Simulation summary

[HSE06+D3(BJ)] HfNbSSeTe2 (P1) (remark: doubtful: it includes the strain energy of another functional's geometry): energy relative to the composition-weighted average of HfNbSe2Te2 and HfNbS2Te2 in their Cm forms = 2.241 meV atom⁻¹
[r2SCAN+D3(BJ)] Hf2Nb2S3SeTe4 (P1): energy relative to the composition-weighted average of HfNbSe2Te2 and HfNbS2Te2 in their Cm forms = 4.646 meV atom⁻¹